In₆P₃SbAs₂ [Cm] / DFT-PBEsol / enthalpy of formation -0.15 eV per atom